First-principles data

crystal & system & method & remark & result \\
\hline
gas-phase ion-pair dissociation e⁻ + CoHCl → CoH⁺ + Cl⁻ + e⁻ & - & r2SCAN-D4//ωB97X-D3(BJ) & not checked against measurements & thermochemical onset at 0 K 8.58 eV \\
otherwise H-covered Si(110) & band of the umbrella of SiH3 bonded to Si (one mode per cell) at the reacting site after the step Si2H6(g) → Si2H5* + H* (at two bonded surface atoms (bare Ge and bare Ge)), 1.3 nm² cell & r2SCAN+rVV10 & the product may have lower forms & harmonic frequency ω 865 cm^-1; ν̃_harm with H replaced by ²H 638 cm^-1 \\